We ran PET-OMAD-S (machine-learned potential) on the (100) surface of TaNbAsP [Imm2] (8.4 Å film) and found that its specific surface energy is 2.6 J/m^2.
When tetragonal Pd-Ag compound Pd3Ag(100) [I4/mmm, No. 139] (3.9 Å film) is calculated with PBEsol, the N(E) within ~0.2 eV of EF is 1.448 states/eV per atom.